[rev-vdW-DF2] the reaction AlH2(CH3)* → AlH2* + CH3* on Al/Ru-terminated RuAl(110) (remark: this method missed its lab check; a bond is so stretched that an adsorbate may be little more than its pieces; the barrier may be far too high, as the path may not begin at the reactant's lowest pose; no saddle, as the path falls straight to the products): energy barrier of the proposed pathway from the adsorbed reactant = 1.22 eV
[r2SCAN+rVV10//rev-vdW-DF2] the reaction Mo((CH3)3CN)(N(CH3)2)* → Mo((CH3)3CN)* + N(CH3)2* on Mo/Si-terminated tetragonal MoSi2(110) (remark: the same calculation in rev-vdW-DF2 missed its lab check): intrinsic activation energy of the surface step, from the adsorbed reactant = 1.62 eV
[HSE06-D3(BJ)//r2SCAN+rVV10] AlN(10-10) with OH on every surface Al and H on every surface N, one per atom, reaction O-H* + InMe3 → O-InMe2* + CH4 (first ligand exchange), 0.93 nm² surface cell (remark: r2SCAN+rVV10 missed its lab check on barriers): E_a (relative to the adsorbed state) = 0.67 eV, E_TS relative to separated reactants = -0.37 eV, reverse barrier from the adsorbed products = 1.61 eV, effective energy barrier including the desorption step (largest climb from any state to any later state) = 0.67 eV
[RPBE] Co substitution for Ni at the coincidence-lattice interface between NiAl(110) and O-terminated α-quartz SiO2(0001), one solute per 1.74 nm² of interface, lattice-matched at 15:8 surface cells with a 30° twist, mismatch strain of 2.9% and 0.8% taken up by SiO2 (remark: not checked against measurements; an idealized interface, with no sites tried inside the SiO2; the partner has distorted): solute binding energy at the most stable site relative to a substitutional site in bulk NiAl, negative if bound = 0.12 eV
[r2SCAN+rVV10//rev-vdW-DF2] reaction Si2H6* → 2 SiH3* on Ni/Si-terminated NiSi(111) precovered with 1.9 (EtCp) per nm², surface cell area 1.54 nm² (remark: the same calculation in rev-vdW-DF2 missed its lab check on clean surfaces' barriers; the barrier may be far too high, as the top wasn't joined to the reactant; no saddle, as the path falls straight to the products): energy barrier of the proposed pathway from the adsorbed reactant = 0.24 eV, height of the proposed path's energy maximum above the individually adsorbed products = 1.82 eV
[DFT-HSE06] magnesium monoxide (Fm-3m, cubic), Va_O-B_Mg complex, charge +2, spin 1/2, about Cs symmetry, nucleus: O with 6 Mg at 2.05 to 2.12 Å, 2.1 Å from the atom with the most spin, mean of 2 alike: p-orbital spin population in the atom's PAW sphere = 0.017 electrons
[r2SCAN+rVV10] polar orthorhombic (Pca21) Hf0.5Zr0.5O2, (011) film at -3% biaxial strain, one quasi-random Hf16Zr16O64 cell, uniform polarization reversal with oxygen crossing the cation planes, through Pbcm: mean distance moved by the anions relative to the cations = 0.659 Å, effective anion charge averaged over the switching path = -2.00 e
[RPBE at r2SCAN's lattice] wurtzite gallium mononitride (P63mc, hexagonal), F_i-Ge_Ga complex, charge 0, Cs symmetry, local vibrational mode: the 2nd highest of 8 found about its light atoms (remark: further local modes may be missing): ω_harm = 790 cm⁻¹